Simulation summary

1. m-hafnium dioxide, Nb–O complex (Nb_Hf–O_i): DFT (r2SCAN) metastable acceptor level (0/-) above Ev 1.03 eV
2. monoclinic gallia, vacancy–vacancy complex (V_O–V_O): hybrid DFT (HSE06) (remark: v_O–v_O(+4) is lower with its parts further apart) metastable transition level (4+/3+) above Ev 2.54 eV, metastable transition level (4+/3+) below Ec 1.66 eV
3. α-aluminium oxide (R-3c, no. 167), Cl–La complex (Cl_O–La_Al): hybrid DFT (HSE06) (remark: Cl_O–La_Al(-1) is lower with its parts further apart; the host may rearrange around Cl_O–La_Al(-1)) metastable acceptor level (0/-) above Ev 7.65 eV, metastable acceptor level (0/-) below Ec 0.46 eV
4. rhombohedral lanthanum aluminum oxide (R-3c, no. 167), Ca–Sr complex (Ca_La–Sr_La): hybrid DFT (HSE06) (remark: the host may rearrange around Ca_La–Sr_La(0)) metastable acceptor level (0/-) above Ev 0.80 eV, metastable acceptor level (0/-) below Ec 4.67 eV